DFT results

According to PBE0-D3(BJ), the gas-phase reaction AlH2(CF3) → AlH2 + CF3 (remark: not checked against measurements) has a BDE at 298 K of 307.9 kJ/mol and a ΔrS(298 K, 1 bar) of 142 J/(mol K).

At the optB88-vdW//rev-vdW-DF2 level, the elementary step CH3NC(CH3)(O)NCH3* + * → CH3NC(CH3)(O)NCH2* + H* on Co(0001) (remark: the same calculation in rev-vdW-DF2 missed its lab check) shows an activation energy from the adsorbed reactant of 0.64 eV.

According to r²SCAN, a Zn atom (bonded to 4 O; 2.39 Å from the defect) at interstitial H (charge -1; as a hydroxyl; nearest metals Ga at 2.3 Å, Zn at 2.4 Å, Ga at 2.5 Å, Ga at 2.6 Å and Ga at 2.7 Å) in amorphous Ga-Zn oxide (Ga:Zn = 5:1) (remark: such values missed their lab check; a learned potential made the glass; metals trap two of the electrons, and in HSE06 such forms are almost never as stable as charge +1; includes a lasting rearrangement of the glass) has a C_Q (e²qQ/h) of ⁶⁷Zn of 21.6 MHz and a quadrupolar asymmetry of 0.52.

According to RPBE//rev-vdW-DF2, the reaction Mo((CH3)3CN)2(N(CH3)2)2* → Mo(CH3C(CH2)(CH3)N)((CH3)3CN)(N(CH3)2)2* + H* on Si-terminated hexagonal MoSi2(10-11) (remark: a lower path, on which other bonds change too, may exist) has an ETS − E(gas-phase reactant) of 3.05 eV.

At the PBEsol level, Cl in place of N in the a-HfO2 stack between TiN(001) electrodes, with an added 5.2 O/nm² (electrode plane in contact with the oxide, interface 1, first shell of 1 Hf + 5 Ti, defect coverage 8.6×10¹³ cm⁻²) (remark: one site in one model; includes another atom's leaving its site; not checked against measurements) shows a formation energy at the metal gate Fermi level, chemical potentials from Cl2 and N2 molecules of 0.52 eV.

At the r2SCAN+rVV10 level, one H2O molecule in Si2N2O in the amorphous state (diffusion bottleneck of a single cell, in an Si7N5O2 ring, centered 1.79 Å from the closest atom of the guest-free glass, closest contact d(H–O) = 1.42 Å) (remark: not checked against measurements; a learned potential made the glass; for the intact gas, which may also react with the glass) shows an activation energy for permeation, from the gas phase to the top of the easiest path through the glass of 2.69 eV, a migration barrier from the lowest-energy site to the highest saddle point on the most favorable path through the glass of 3.39 eV and a permeation-barrier zero-point correction ΔE_ZPE of 0.14 eV.

At the rev-vdW-DF2 level, the reaction Mo(CH3C(CH2)(CH3)N)((CH3)3CN)(N(CH3)2)2* → Mo((CH3)3CN)(N(CH3)2)2* + CH3C(CH2)(CH3)N* on Mo(321) shows a r(Mo···N) of the scissile bond in the transition structure of 2.88 Å, a magnitude of the TS imaginary frequency with the slab atoms held fixed of 63 cm⁻¹, a net charge on the adsorbate at the saddle point (Bader partitioning) of -2.20 e and a ΔE_ZPE‡ for the forward reaction of -0.05 eV.

At the HSE06 level, Sn on Ga's site next to a vacancy of Ga in wurtzite GaN (P63mc) (net spin 3 μB at charge +1 and 2 μB at charge 0) (remark: the spin is unsure; such energies were too low in their lab check) shows an Eem for electron capture at q = +1 (vertical, if radiative) of 1.75 eV, an optical ionization energy (vertical) for electron detrapping from charge 0 of 2.92 eV, a vertical PL energy, valence band hole captured by the defect at q = 0 of 0.29 eV and a vertical valence-band-to-defect transition energy, initial charge +1 of 1.46 eV.

At the r²SCAN level, the point defect Al_Hf in monoclinic hafnium oxide (q = +1) shows a minimum principal value of the onsite force-constant tensor Φii of the aluminum atom of 11.7 eV/Å², an Al self-force constant in the principal direction of intermediate stiffness of 21.3 eV/Å² and an on-site force constant of Al along the stiffest direction of 24.6 eV/Å².

According to HSE06 on r2SCAN geometries, an In atom (neighbours O at 2.12, 2.15, 2.21, 2.27, 2.29 and 2.38 Å; nearest metal In at 3.39 Å; 5.1 Å from the defect) at an O vacancy (charge +1; the missing O was bonded to 2 Ga and 1 Zn; nearest metals Ga at 1.8 Å, Ga at 1.9 Å, Zn at 2.1 Å, Ga at 3.2 Å and In at 3.5 Å) in amorphous phase of In-Ga-Zn-O with 10:1:1 cation stoichiometry (remark: a learned potential made the glass; it may ionize in a larger cell; this form is never the stable one in HSE06) has a s-orbital spin population in the atom's PAW sphere of 0.004 electrons, a p-orbital spin population in the atom's PAW sphere of 0.001 electrons and an atomic d spin population ρd within the PAW radius of 0.000 electrons.

At the r2SCAN+rVV10//rev-vdW-DF2 level, the reaction SiBrCl2* → SiBrCl* + Cl* on Si-terminated tetragonal WSi2(112) (remark: the same calculation in rev-vdW-DF2 missed its lab check) shows an activation energy from the adsorbed reactant of 0.21 eV.

According to HSE06, defect-free O site near the all-amorphous interface of HfO2 on InGaZn4O7 (2.9 Å into the amorphous InGaZn4O7 from interface 2, total charge +1, reaction: O-H → H on another O, sought towards the channel's middle) (remark: one path at one site in one model; not checked against measurements) has a backward barrier of 0.16 eV.

According to ωB97M-V//ωB97X-D3(BJ), the dissociative (e,2e) ionization of gas-phase As(NCO)3 to NCO⁺ and neutral As(NCO)2 (remark: not checked against measurements) has a 0 K thermochemical threshold energy of 14.91 eV.

At the HSE06-D3//r2SCAN+rVV10 level, NH2 adsorbed at the a-SiO2 surface with an F density of 4.1 per nm² (adsorbed without dissociation, 0.69/nm²) (remark: not checked against measurements; one small patch, and a learned potential made the glass; the surface is metastable, as it has a lower form) shows a binding energy to the surface (negative if bound) of -0.36 eV.

According to detailed balance with unit sticking on RPBE//rev-vdW-DF2, the H2/HfSi(210) adsorption system (Si-terminated surface, crystal axes chosen so that b < c < a) (remark: the same calculation in rev-vdW-DF2 missed its lab check on binding energies) has a log₁₀ of the desorption rate coefficient in s⁻¹ at 200 °C of 13.2, a log₁₀ of the desorption rate coefficient in s⁻¹ at 300 °C of 13.4 and a log₁₀ of the desorption rate coefficient in s⁻¹ at 400 °C of 13.5.

At the RPBE ΔSCF on r2SCAN+rVV10 geometries level, a surface Ni atom (bonded to 6 Si, and to Si of the adsorbate; 1.3 Å below the adsorbate-free surface's top heavy atom) beside reacted SiH2 (split into SiH (on Ni and Si) and H (on Ni)) on bare, unpassivated NiSi(010) (space group No. 62, Pnma setting, b shortest) (coverage = 0.89/nm2) (remark: its lab check passed, but had no case like this; the thin slab distorts; the surface is metastable, as it has a lower form; other products may be lower) shows a binding energy offset of the nickel 2p3/2 photoemission peak from the substrate's own peak of -0.32 eV.